First-principles data

formula	symmetry	method	volume [Å³ per atom]
Fe$_{2}$Ta	Fd$\bar{3}$m	EAM (force field)	13.0
ordered ZnTe$_{0.5}$Se$_{0.5}$	P3m1	GGA-PBE	26.6
C$_{5}$Ta$_{4}$V	I4/mmm	GGA-PBE	10.9
AlGaLu$_{2}$O$_{6}$	R3	SevenNet-l3i5 (machine-learned potential)	11.4